First-principles data

| Formula | Case | Method | Remark | Binding energy Eb of the iridium 4f7/2 level with respect to the Fermi energy after calibration to one experimental line [eV] | Ir 4f7/2 chemical shift referenced to the substrate's own Ir 4f7/2 line [eV] |
|---|---|---|---|---|---|
| clean Ir(111) surface | surface Ir atom (bonded to 9 Ir, and to P of the adsorbate; 0.1 Å above the adsorbate-free surface's top heavy atom) beside intact adsorbed PH3, coverage 0.98 per nm² | PBEsol ΔSCF on r2SCAN+rVV10 geometries | its lab check passed, but had no case like this; at best metastable, as a reacted form is lower | 60.69 | -0.12 |